Simulation summary

compound  case  theory  remark  segregation energy from a substitutional site in bulk CoAl (negative if bound) [eV]
Cl substituting for Co at the CoAl(110)/Si-terminated 3C-SiC(111) coincidence interface  on the most loosely packed Co site, 0.90 nm²/solute, 8:11 matched surface cells, rotated 12.4°, SiC strained by 3.1%/-3.3%  r2SCAN  not checked against measurements; an idealized interface, with no sites tried inside the SiC; may not be fully relaxed; the host has moments that may be an artifact; the interface was relaxed in a higher electronic state; the solute relaxes over 1 Å off that site  -3.01